DFT results

At the HSE06 hybrid DFT level, the point defect O<sub>C</sub> (next to 6 Zr) in trigonal ordered Hf<sub>1.5</sub>Zr<sub>1.5</sub>CN<sub>2</sub> (P3m1, No. 156) (1 in every 6 substituted) shows an electronic density of states near the Fermi level (within about 0.4 eV) of 0.225 states/eV per atom. According to rSCAN, Ga substituting for Cd in MgCdHg2Te4 (P-42m) (1 in 4) has a calculated widest gap in the density of states around E<sub>F</sub> of 0.524 eV and a calculated energy gap between occupied and unoccupied states of 0.000 eV. At the DFT-LDA level, a (100) film of BaMgIn3 (about 7 Å thick, with Tl for the outermost In) shows a calculated energy band gap of 0.00 eV. At the r2SCAN+SOC level, Pb substituting for Al in SrNiAl2 (R-3m) (1 in 16) shows an electronic density of states near the Fermi level (within about 0.4 eV) of 0.579 states/eV per atom. According to r2SCAN meta-GGA, a (100) slab of Ruddlesden–Popper NaLaTiO<sub>4</sub> (9.4 Å thick layer) has a specific surface energy of 0.98 J/m². At the r2SCAN meta-GGA level, a (100) film of Ba6CaMg (about 10 Å thick ({110} on the underlying tetragonal axes)) shows an E<sub>vac</sub> − E<sub>F</sub> of 2.42 eV. At the r2SCAN meta-GGA level, a neutral Mg vacancy in MgScHfFe (P4mm) (32-atom cell) shows an average nearest-neighbor outward relaxation at the defect site of -0.009 Å and a largest host-atom relaxation distance of 0.104 Å. According to r2SCAN meta-GGA, a (001) slab of tetragonal Mg<sub>4</sub>YPt<sub>2</sub> (P4<sub>2</sub>/mnm, No. 136) (11.1 Å thick layer) has a mean distance to the closest neighbouring atom of 2.690 Å, an extent of the slab's atomic coordinates along the surface normal of 8.923 Å and a closest atom–atom distance of 2.598 Å. At the HSE06 hybrid DFT level, a (10-10) slab of rhombohedral V<sub>6</sub>Au (R-3, No. 148) (12.9 Å thick layer) shows an E<sub>vac</sub> − E<sub>F</sub> of 4.28 eV. According to DFT (PBEsol), a (010) slab of monoclinic Ba<sub>2</sub>CaUO<sub>6</sub> (P2<sub>1</sub>/c, No. 14) (12.2 Å thick layer) has an ionisation energy of 4.76 eV. At the SOGGA11 level, SrPdGa4 (Cmcm) shows a cell volume per atom of 21.0 Å3/atom. At the DFT (PBEsol) level, monoclinic ordered In<sub>0.25</sub>Al<sub>0.75</sub>P<sub>0.75</sub>Sb<sub>0.25</sub> (Pm, No. 6) shows a bulk elastic modulus of 70 GPa. According to HSE06 hybrid DFT, a (010) slab of orthorhombic MnFe<sub>6</sub>Al<sub>5</sub> (Cmmm, No. 65) (6.0 Å thick layer) (remark: doubtful) has an E<sub>vac</sub> − E<sub>F</sub> of 4.57 eV. At the PBEsol+DMFT level, the neutral point defect Si<sub>P</sub> in tetragonal NiSiP<sub>2</sub> (P-4m2, No. 115) (32-atom host supercell) shows a largest screened d-shell local moment in the paramagnetic phase of 0.087 μB and a max. d-shell μ<sub>inst</sub> of 1.021 μB. At the HSE06 hybrid DFT level, a (110) slab of tetragonal SrCuGe (I4<sub>1</sub>md, No. 109) (4.6 Å thick layer) shows a calculated energy band gap of 0.00 eV. At the r2SCAN meta-GGA level, a substitutional vanadium impurity at the chromium site in tetragonal CrOF<sub>3</sub> (chromium oxide trifluoride) (P4<sub>1</sub>, No. 76) (1 in every 8 substituted) shows a length of lattice vector a of 5.165 Å, a c-axis length of 8.888 Å, a mean dopant–nearest-neighbour distance of 1.543 Å and a change in average atomic volume of 0.677 %.